Calculated properties

Task: estimate the r2SCAN result for C bound to the Ni vacancy in nickel disilicide [Fm-3m] (remark: not checked against measurements).
Answer: log10 of the vacancies per host atom needed to trap half of the C (100 °C) -21.4, log10 of the vacancies per host atom needed to trap half of the C (400 °C) -11.9 and log10 of the vacancies per host atom needed to trap half of the C (800 °C) -7.5

Task: estimate the RPBE on rescaled r2SCAN geometries result for C bound to the W vacancy in tungsten mononitride [Pm-3m] (remark: not checked against measurements).
Answer: log10 of the vacancies per host atom needed to trap half of the C (100 °C) -15.1, log10 of the vacancies per host atom needed to trap half of the C (400 °C) -8.8 and log10 of the vacancies per host atom needed to trap half of the C (800 °C) -5.9

Q: What does PBEsol on rescaled r2SCAN geometries give for C trapped at a vacancy of Mo in Mo3Si [Pm-3n] (remark: not checked against measurements)?
A: The log10 of the vacancies per host atom needed to trap half of the C (100 °C) is -34.1, the log10 of the vacancies per host atom needed to trap half of the C (400 °C) is -19.2 and the log10 of the vacancies per host atom needed to trap half of the C (800 °C) is -12.4.